Calculations on NbTa<sub>2</sub>Ti<sub>2</sub>C<sub>5</sub> (C2/m) with r²SCAN yield a shear modulus G of 223 GPa and a Young's modulus of 538 GPa.

Calculations on Ta<sub>4</sub>N<sub>5</sub> (I4/m) with r²SCAN yield a shear modulus G of 182 GPa and a Young's modulus of 458 GPa.

With r²SCAN, we obtain for Ga4GeO7 (Pmn21) a shear modulus G of 23 GPa and a Young's modulus of 59 GPa.

With r²SCAN, we obtain for In<sub>5</sub>Mg<sub>3</sub> (I4/mmm) a shear modulus G of 15 GPa and a Young's modulus of 42 GPa.

Calculations on Ca2V3O8 (C2/m) with r²SCAN+U+rVV10 yield a shear modulus G of 57.9 GPa and a Young's modulus of 152 GPa.

Calculations on HgMgSi<sub>2</sub>As<sub>4</sub> (I-4) with r²SCAN+rVV10 yield a shear modulus G of 33 GPa and a Young's modulus of 86 GPa.

Calculations on Mg<sub>3</sub>Li<sub>2</sub>Si<sub>2</sub> (R-3m) with r²SCAN yield a shear modulus G of 38 GPa and a Young's modulus of 91 GPa.

With r²SCAN, we obtain for AlSI (P21/m) a shear modulus G of 6 GPa and a Young's modulus of 16 GPa.

With r²SCAN+rVV10, we obtain for NH4HCO2 (Pc) a shear modulus G of 9 GPa and a Young's modulus of 23 GPa.

With r²SCAN, we obtain for Ti2CAs (P63/mmc) a shear modulus G of 79 GPa and a Young's modulus of 208 GPa.

With r²SCAN+rVV10, we obtain for AgTe<sub>2</sub> (Pa-3) a shear modulus G of 17 GPa and a Young's modulus of 46 GPa.

With r²SCAN+U, we obtain for Mo<sub>3</sub>Cs<sub>2</sub>O<sub>10</sub> (C2/c) a shear modulus G of 8 GPa and a Young's modulus of 22 GPa.

Calculations on FeCoBe2 (P4/mmm) with r²SCAN yield a shear modulus G of 125 GPa and a Young's modulus of 300 GPa.

With r²SCAN, we obtain for Pt5Ga2Al (Pbam) a shear modulus G of 56.8 GPa and a Young's modulus of 156 GPa.

With r²SCAN, we obtain for ilmenite-type LiAsO<sub>3</sub> (R-3) a shear modulus G of 53 GPa and a Young's modulus of 137 GPa.

Calculations on Hf<sub>2</sub>NiN<sub>2</sub> (I4/mmm) with r²SCAN yield a shear modulus G of 152 GPa and a Young's modulus of 382 GPa.

Calculations on delafossite GaCuO<sub>2</sub> with r²SCAN yield a shear modulus G of 66 GPa and a Young's modulus of 177 GPa.

With r²SCAN, we obtain for Tl (P6<sub>3</sub>/mmc) (spin polarization neglected) a shear modulus G of 5.8 GPa and a Young's modulus of 16.5 GPa. In experiments on Tl (P63/mmc), the shear modulus is 2.67 GPa and the Young's modulus is 8.3 GPa.

With r²SCAN, we obtain for Co<sub>3</sub>Lu<sub>2</sub>Si<sub>5</sub> (C2/c) a shear modulus G of 95 GPa and a Young's modulus of 237 GPa.

With r²SCAN, we obtain for Ni<sub>2</sub>Sc<sub>7</sub>Te<sub>2</sub> (Imm2) a shear modulus G of 39 GPa and a Young's modulus of 101 GPa.

With r²SCAN, we obtain for FeIr10B3 (Fm-3m) a shear modulus G of 81 GPa and a Young's modulus of 225 GPa.

With r²SCAN+rVV10, we obtain for KNa2ScI6 (R3) a shear modulus G of 6 GPa and a Young's modulus of 16 GPa.

Calculations on BiBa<sub>4</sub>AsO (I4mm) with r²SCAN+rVV10 yield a shear modulus G of 20 GPa and a Young's modulus of 51 GPa.

With r²SCAN, we obtain for Ni<sub>3</sub>Co (P6<sub>3</sub>/mmc) a shear modulus G of 79 GPa and a Young's modulus of 211 GPa.

With r²SCAN, we obtain for γ-FeSi<sub>2</sub> a shear modulus G of 37 GPa and a Young's modulus of 104 GPa. Experimentally, FeSi2 (Cmce) has a Young's modulus of 205 GPa.

Calculations on pseudocubic Si<sub>3</sub>P<sub>4</sub> (P-43m) with r²SCAN yield a shear modulus G of 62 GPa and a Young's modulus of 146 GPa.

With r²SCAN, we obtain for TaNb2W2 (Cmcm) a shear modulus G of 56 GPa and a Young's modulus of 156 GPa.

Calculations on ZnNiBa<sub>2</sub> (R3m) with r²SCAN+rVV10 yield a shear modulus G of 6 GPa and a Young's modulus of 17 GPa.

With r²SCAN, we obtain for Co<sub>2</sub>Re (Fd-3m) a shear modulus G of 118 GPa and a Young's modulus of 313 GPa.

With r²SCAN, we obtain for Ga<sub>6</sub>Cr<sub>2</sub>Hf<sub>3</sub> (Pmmn) a shear modulus G of 73 GPa and a Young's modulus of 180 GPa.

Calculations on orthorhombic perovskite VScO<sub>3</sub> with r²SCAN+U+rVV10 yield a shear modulus G of 80 GPa and a Young's modulus of 214 GPa.

With r²SCAN, we obtain for tau-boride Ni<sub>21</sub>B<sub>6</sub>Sb<sub>2</sub> a shear modulus G of 79 GPa and a Young's modulus of 213 GPa.